Calculated properties

| Crystal | Space group | Case | Theory | Result |
|---|---|---|---|---|
| (0 1 0)-oriented C6H4Cl2CuN2S surface | #11 | top layer Cl, then Cu and, on the other side, top layer H, then C | r2SCAN+rVV10 | average surface energy 0.26 J m-2; onset of empty surface states below the bulk CB edge 0.68 eV; average isotropic surface stress (positive = tensile) 0.7 N/m |
| (1 1 1)-oriented half-Heusler HfPdSn surface | - | top layer Sn, then Pd and, on the other side, top layer Hf, then Pd | r2SCAN meta-GGA | average surface energy 1.78 J m-2; onset of empty surface states below the bulk CB edge 0.16 eV; average isotropic surface stress (positive = tensile) -0.1 N/m |
| (0 0 1)-oriented InSn2Sb surface | #122 | top layer a half layer of Sn, then InSb | r2SCAN+rVV10 | average surface energy 0.63 J m-2; average isotropic surface stress (positive = tensile) 0.8 N/m |
| (1 0 1)-oriented Cu2HgSiSe2S2 surface | #42 | top layer S, then Cu2HgSi and, on the other side, top layer 2 Se, then S | r2SCAN meta-GGA | average surface energy 0.42 J m-2; average isotropic surface stress (positive = tensile) -0.1 N/m |
| (11-20)-oriented Pd3CuAl4 surface | #146 | top layer Al, then Al and PdAl and, on the other side, top layer CuAl, then Pd | r2SCAN meta-GGA | average surface energy 1.76 J m-2; average isotropic surface stress (positive = tensile) 1.4 N/m |
| (1 1 0)-oriented AgAlTeSe surface | #9 | top layer Ag, then Te and, on the other side, top layer Te, then Al | r2SCAN+rVV10 | average surface energy 0.47 J m-2; average isotropic surface stress (positive = tensile) 0.4 N/m |
| (1 1 0)-oriented Cu2HgSnTeS3 surface | #8 | top layer Hg, then Te and, on the other side, top layer S, then Cu | r2SCAN meta-GGA | average surface energy 0.46 J m-2; average isotropic surface stress (positive = tensile) 0.9 N/m |
| BeCdSi2P4 | I-4 | (001) surface, ending in half a plane of CdSi over 2 P | r2SCAN meta-GGA | average surface energy 1.19 J m-2; onset of empty surface states below the bulk CB edge 0.72 eV; average isotropic surface stress (positive = tensile) 1.9 N/m |